Simulation summary

strontium gallium hydride (SrGa₂H₂) (P-3m1, No. 164); optB88-vdW; mean density of states in a window of roughly ±0.2 eV centred on E_F: 0.049 states/eV per atom
cerium oxytelluride (P-3m1, No. 164); TM; mean density of states in a window of roughly ±0.2 eV centred on E_F: 1.624 states/eV per atom; spin polarization P close to the Fermi level: 96.68 %; largest on-site spin moment: 0.890 μ_B
intermetallic NbAu₄ (I4/m, No. 87), uniaxial strain ε = -1.6% along [001]; r²SCAN; mean density of states in a window of roughly ±0.2 eV centred on E_F: 0.911 states/eV per atom; strain energy per atom: 1.109 meV/atom; longitudinal stress in uniaxial tension (+) or compression (−): -0.964 GPa
intermetallic Ba₂Zn₃Ag (R-3m, No. 166); rev-vdW-DF2; mean density of states in a window of roughly ±0.2 eV centred on E_F: 0.926 states/eV per atom
WC-type molybdenum monocarbide, +2% (10-10) biaxial strain; AM05; mean density of states in a window of roughly ±0.2 eV centred on E_F: 0.225 states/eV per atom; mean magnitude of the group velocity on the Fermi surface: 5.281 10⁵ m/s
intermetallic Ti₂Ni (I4/mmm, No. 139), +2.4% (001) biaxial strain; rMS-RPBEl; mean density of states in a window of roughly ±0.2 eV centred on E_F: 0.732 states/eV per atom; mean magnitude of the group velocity on the Fermi surface: 3.628 10⁵ m/s; strain energy per atom: 7.928 meV/atom; mean biaxial stress (tension positive): 4.439 GPa
intermetallic Hf₂VMo₂ (R-3m, No. 166), uniaxial strain ε = +2.4% along [11-20]; HSE; mean density of states in a window of roughly ±0.2 eV centred on E_F: 0.723 states/eV per atom; strain energy per atom: 3.124 meV/atom; longitudinal stress in uniaxial tension (+) or compression (−): 2.269 GPa
Au5SiP (P4/mmm); BLYP; mean density of states in a window of roughly ±0.2 eV centred on E_F: 0.274 states/eV per atom
MgTaCu4 (F-43m); r2SCAN-L; mean density of states in a window of roughly ±0.2 eV centred on E_F: 0.678 states/eV per atom
Si₅CGe₄ (R3m, No. 160), uniaxial strain ε = -3% along [0001]; r2SCAN+SOC; mean density of states in a window of roughly ±0.2 eV centred on E_F: 0.051 states/eV per atom
intermetallic CoAu₅ (Cmmm, No. 65); vdW-DF-cx (remark: not the ground state); mean density of states in a window of roughly ±0.2 eV centred on E_F: 0.951 states/eV per atom; spin polarization P close to the Fermi level: -69.68 %; largest on-site spin moment: 1.826 μ_B
intermetallic WPd₂In (P4/mmm, No. 123); HSE; mean density of states in a window of roughly ±0.2 eV centred on E_F: 0.517 states/eV per atom; arithmetic mean of the Voigt and Reuss shear moduli: 74.66 GPa; E_VRH: 197.7 GPa; second-order elastic constant C11: 326.6 GPa; second-order elastic constant C12: 100.7 GPa; second-order elastic constant C13: 146.2 GPa
intermetallic V₂FePd₅ (I4/mmm, No. 139), using the Co₂FePd₅ cell parameters; PBEsol+SOC; mean density of states in a window of roughly ±0.2 eV centred on E_F: 1.042 states/eV per atom; largest on-site spin moment: 3.118 μ_B; magnitude of the largest atomic orbital magnetic moment: 0.080 μ_B
intermetallic Ag₃AuInSn (P3m1, No. 156); N12; mean density of states in a window of roughly ±0.2 eV centred on E_F: 0.342 states/eV per atom
intermetallic Mg₂LaCu (F-43m, No. 216); LAK; mean density of states in a window of roughly ±0.2 eV centred on E_F: 0.524 states/eV per atom; mean magnitude of the group velocity on the Fermi surface: 3.504 10⁵ m/s
intermetallic Ru₅Ag₃ (Amm2, No. 38); r2SCAN+SOC; mean density of states in a window of roughly ±0.2 eV centred on E_F: 1.012 states/eV per atom
VF2Cl2 (P2/c), at 6 GPa; rVV10 (remark: doubtful: two programs disagree under rVV10); mean density of states in a window of roughly ±0.2 eV centred on E_F: 0.627 states/eV per atom
intermetallic RuSn₂ (I4/mcm, No. 140), -0.8% (100) biaxial strain; GGA-PBEsol; mean density of states in a window of roughly ±0.2 eV centred on E_F: 0.665 states/eV per atom; strain energy per atom: 1.974 meV/atom; mean biaxial stress (tension positive): -2.075 GPa
CSi2 (Imm2); HSE; mean density of states in a window of roughly ±0.2 eV centred on E_F: 0.115 states/eV per atom
Ir5Au (P4/mmm); HSE; mean density of states in a window of roughly ±0.2 eV centred on E_F: 0.672 states/eV per atom; arithmetic mean of the Voigt and Reuss shear moduli: 159.3 GPa; E_VRH: 410.3 GPa; second-order elastic constant C11: 611.4 GPa; second-order elastic constant C12: 176.8 GPa; second-order elastic constant C13: 227.1 GPa
HfAuCu4 (F-43m), -1% biaxial strain in the (001) plane; GGA-PBEsol; mean density of states in a window of roughly ±0.2 eV centred on E_F: 0.525 states/eV per atom; strain energy per atom: 2.471 meV/atom; mean biaxial stress (tension positive): -3.004 GPa
intermetallic MoRh (Cmmm, No. 65), using the VRh cell parameters; optB88-vdW; mean density of states in a window of roughly ±0.2 eV centred on E_F: 0.893 states/eV per atom; mean magnitude of the group velocity on the Fermi surface: 3.526 10⁵ m/s
intermetallic CaPdSn (P4/nmm, No. 129); PBEsol+SOC; mean density of states in a window of roughly ±0.2 eV centred on E_F: 0.634 states/eV per atom
intermetallic TiMnPb (P6₃/mmc, No. 194); GGA-PBEsol (remark: doubtful); mean density of states in a window of roughly ±0.2 eV centred on E_F: 0.892 states/eV per atom; spin polarization P close to the Fermi level: -23.57 %; second-order elastic constant C11: 134.3 GPa; second-order elastic constant C12: 156.4 GPa; second-order elastic constant C13: 37.44 GPa; second-order elastic constant C33: 184.0 GPa
ScHfRhZn (P4mm); AM05 (remark: doubtful); mean density of states in a window of roughly ±0.2 eV centred on E_F: 0.834 states/eV per atom; mean magnitude of the group velocity on the Fermi surface: 2.963 10⁵ m/s
rock salt zirconium nitride, -1.6% (110) biaxial strain; DFT-LDA; mean density of states in a window of roughly ±0.2 eV centred on E_F: 0.310 states/eV per atom; mean magnitude of the group velocity on the Fermi surface: 10.53 10⁵ m/s; strain energy per atom: 9.972 meV/atom; mean biaxial stress (tension positive): -8.995 GPa
intermetallic Nb₃In (P4/mmm, No. 123); r2SCAN+SOC; mean density of states in a window of roughly ±0.2 eV centred on E_F: 0.599 states/eV per atom
intermetallic ScPd₂Ga₂ (P-3m1, No. 164); GGA-PBEsol; mean density of states in a window of roughly ±0.2 eV centred on E_F: 0.323 states/eV per atom; arithmetic mean of the Voigt and Reuss shear moduli: 31.38 GPa; E_VRH: 86.56 GPa; second-order elastic constant C11: 171.8 GPa; second-order elastic constant C12: 74.15 GPa; second-order elastic constant C13: 87.39 GPa
intermetallic CdRhNiPb (F-43m, No. 216); HSE; mean density of states in a window of roughly ±0.2 eV centred on E_F: 0.481 states/eV per atom; mean magnitude of the group velocity on the Fermi surface: 7.185 10⁵ m/s
Nb₂CSb (R-3m, No. 166); DFT-LDA; mean density of states in a window of roughly ±0.2 eV centred on E_F: 0.679 states/eV per atom; mean magnitude of the group velocity on the Fermi surface: 4.374 10⁵ m/s
YRu₂GeSi (I4mm, No. 107); HSE; mean density of states in a window of roughly ±0.2 eV centred on E_F: 0.373 states/eV per atom
TiTe2 (I4/mmm); r2SCAN+SOC; mean density of states in a window of roughly ±0.2 eV centred on E_F: 0.692 states/eV per atom; largest on-site spin moment: 1.338 μ_B; magnitude of the largest atomic orbital magnetic moment: 0.024 μ_B